First-principles data

At the PBE level, monoclinic Cl6CsK5 (C2/m) shows a formation energy from the elements of -2.00 eV per atom. At the SevenNet-l3i5 (machine-learned potential) level, tetragonal AuBr3Cs shows a formation energy from the elements of -0.99 eV per atom.